[PBEsol on r²SCAN+rVV10 geometries] a free-standing (-111) film of 6 cation layers cut from monoclinic (P21/c) Hf0.5Zr0.5O2, Hf and Zr in alternate planes, bare, doped with 2 In for Hf and 1 O vacancy per 44 Å² cell, dopants in the second cation layer (remark: not checked against measurements; includes a move of the O vacancy to the surface): dopant solution energy per In atom, bixbyite In₂O₃ consumed and monoclinic HfO₂ released = 0.729 eV per In, doping-induced change in the vacuum level difference (dopant-side surface minus opposite surface) = -0.69 eV
[LDA on r²SCAN+rVV10 geometries] substrate-free film of 7 cation layers cut parallel to (0001) from a wurtzite-type AlN crystal (P63mc), 2×2 cell, with 3 × (OH⁻ added on the positive face and H⁺ added on the negative face), doped with 1 In for Al per 33 Å² cell, dopants in the middle layers (remark: not checked against measurements): solution energy (taking up wurtzite InN and giving off wurtzite AlN) = 0.584 eV per In
[one-shot HSE06 on r²SCAN+rVV10 orbitals and geometries] a free-standing (101) film of 6 cation layers cut from anatase (I41/amd) TiO2, 2×1 cell, bare, doped with 2 In for Ti and 1 O vacancy per 39 Å² cell, dopants in the second cation layer (remark: not checked against measurements): solution energy (taking up bixbyite In2O3 and giving off rutile TiO2) = 1.313 eV per In